Within r2SCAN+rVV10, Cs₂Al₂O₃(O₂) (C2/m, No. 12) is found to have a total magnetic moment per atom of 0.00 μB/atom.
Within DFT (r2SCAN), Li2CdGeS4 (Pmn21) is found to have an E_f of -1.00 eV per atom.
Mn₃GeSeS₃ (R3m, No. 160) was studied in r2SCAN+rVV10, where its largest site-resolved magnetic moment equals 4.32 μB, its saturation magnetization equals 0.00 T and its energy advantage of parallel spin alignment over the best alternative arrangement equals -102 meV per magnetic atom.
AcSbTe₃Se (P4mm, No. 99) was studied in r2SCAN+rVV10, where its atomic volume equals 31.0 Å³ per atom.